Formula, Space group, System, Theory, Remark, Net spin moment of the cell [μB], Largest spin moment on one atom [μB]
Zn5HgTe6, R3, "neutral antisite zinc on the tellurium sublattice (Zn_Te) (site 2 of 4), 24-site supercell", r2SCAN+D3(BJ), "doubtful: the moment doesn't fit the electron count, so bands are partly filled on this k-mesh", 0.667, 0.116